With HSE06 (relaxed in HSE06), we obtain for Cl on O's site in amorphous InGaZnO4 (at an O site originally bonded to Ga at 1.89 Å, Ga at 1.89 Å, In at 2.20 Å) (remark: a learned potential made the glass; not checked against measurements; one site in one model) a (+/−) CTL below the CBM of -0.75 eV.